Simulation summary

Compound, Space group, Theory, Bulk modulus [GPa]
CdSnSb2, I-42d, PET-MAD-S 1.6 (machine-learned potential), 42
Pd4HfSc3, "R-3m, no. 166", GGA-PBEsol, 128
CuAsO4, "C2/c, no. 15", GGA-PBEsol, 29
SrRbCl3, "P4/mbm, no. 127", PET-OMat-S+D3(BJ) (machine-learned potential), 22
Be2CdSe2S, "Cc, no. 9", PET-OMAD-S (machine-learned potential), 69
NiNb4As, "P4/mcc, no. 124", GGA-PBEsol, 201
PbN3Br, "Pnma, no. 62", GGA-PBEsol, 32
Al2Te2S3, "C2/m, no. 12", rev-vdW-DF2, 22
Mg8CaSrGe6, "I4/mmm, no. 139", PET-OMAD-S (machine-learned potential), 48
Pt4Mo, "I4/mmm, no. 139", EAM (force field), 233
V3Zr2Hf3N8, "R3m, no. 160", PET-OMat-S (machine-learned potential), 230
Fe2Pd5, C2/c, GGA-PBEsol, 191
TeSe5, C2, GGA-PBEsol, 32
SbNO, Cc, r²SCAN, 23
ordered ScSn2.5Ge0.5, "Amm2, no. 38", PET-MAD-S 1.6 (machine-learned potential), 58
Cu3Ti2Ta2, "P3m1, no. 156", EAM (force field), 120